First-principles data

Nb5S8 (C2/m) by r2SCAN+rVV10 → Bader volume averaged over Nb sites 13.2 Å³, Bader volume averaged over S sites 21.4 Å³
LaY(AsO4)2 (I-4) by r2SCAN → heat of formation -2.59 eV per atom
Rb2TiSb2Se6 (C2/m) by r2SCAN+rVV10 shifted to the HSE06 gap → refractive index extrapolated to infinite wavelength 3.64, ε∞ 13.2, refractive index at a wavelength of 589 nm 1.97, optical anisotropy Δn in the long-wavelength limit 1.480, birefringence at a wavelength of 589 nm 1.286, threshold energy for direct absorption of 1 per micrometer 1.07 eV
Mg2MnIn3S8 (C2/m) by r2SCAN → elastic modulus c11 105 GPa, elastic modulus c12 52.5 GPa, elastic modulus c13 46.2 GPa, elastic modulus c22 121 GPa, elastic modulus c23 43.9 GPa, elastic modulus c33 129 GPa
C8H7KO2S (P2_1/c) by r2SCAN+rVV10 → average K Bader charge 0.87 e, average H Bader charge 0.05 e, average C Bader charge 0.19 e, average O Bader charge -1.21 e, average S Bader charge -0.35 e
YAl3N4 (Cm) by r2SCAN → electron effective mass me* at 2° from the (001) normal 0.27 mₑ, electron effective mass along the b axis 0.28 mₑ, electron effective mass at 2° from the a axis 0.35 mₑ
Zr2Ti4C3As3 (C2/c) by r2SCAN → nearest-neighbour Ti–C distance 2.16 Å, nearest-neighbour Zr–C distance 2.29 Å, nearest-neighbour Ti–As distance 2.65 Å
BaMg6Zn2 (P4/mmm) by r2SCAN → σ_abs/V for a small spherical nanoparticle in water at λ = 400–700 nm 11 μm²/μm³, σ_abs/V for a small spherical nanoparticle in water at λ = 700–1350 nm 3.1 μm²/μm³
Li2Cr3PaN6 (C2/m) by r2SCAN → density of states at the Fermi energy including spin-orbit interaction 0.22 per eV per atom
Rb3Li2VF9 (C2/m) by r2SCAN+U → depth of the other spin channel's band edge below the valence band maximum 1.18 eV, width of the fully spin-polarized energy window above the CBM 0.72 eV
SbP4O12 (P-1) by r2SCAN → heat of formation -2.03 eV per atom
Cs2SeCl4 (I4/mmm) by r2SCAN+rVV10 → hole eff. mass (ab plane) 20 mₑ